{"formula": "bare Ru(0001) versus amorphous HfO2 with 6.7 OH per nm²", "case": "initial uptake of (cyclopentadienyl)tris(dimethylamido)hafnium after the inhibitor thiophene (100 Pa; a layer with a one-molecule gap in each cell wherever it stays), precursor at 10 Pa", "xc": "transition-state theory on r2SCAN+rVV10 (no better than guessing on published processes)", "remark": "this method missed its lab check on sticking probabilities; first steps on ideal surfaces, not a film's selectivity; one patch of a glass that a learned potential made; this approach missed its lab check on selectivity; uptake on Ru(0001) may be too high", "log10 of the Ru(0001)/HfO2 uptake rate ratio at 150 °C": 0.0, "log10 of the Ru(0001)/HfO2 uptake rate ratio at 250 °C": -1.0, "log10 of the Ru(0001)/HfO2 uptake rate ratio at 350 °C": -2.5}